DFT results

r2SCAN predicts that BaSrZr2O6 in Imm2 has a calculated largest energy gap near the Fermi level of 4.014 eV and a calculated HOMO-LUMO gap of 4.014 eV. PBE predicts that In substituting for Cd (site 2 of 5) in Cd5ZnS5Se in P3m1 (1 in 20) (remark: doubtful: the moment doesn't fit the electron count, so bands are partly filled on this k-mesh) has a calculated largest energy gap near the Fermi level of 0.524 eV and a calculated HOMO-LUMO gap of 0.000 eV. r2SCAN gives a vanadium-on-Zr substitution (site 2 of 2) in ordered Hf0.25Zr0.75O2 in Pmm2 (sublattice concentration 1/6) a calculated largest energy gap near the Fermi level of 1.737 eV and a calculated HOMO-LUMO gap of 0.718 eV. HSE06@PBE gives the point defect Sb_As in AlAsS2Se2 in P-4 (sublattice concentration 1/4) a calculated largest energy gap near the Fermi level of 2.000 eV and a calculated HOMO-LUMO gap of 2.000 eV.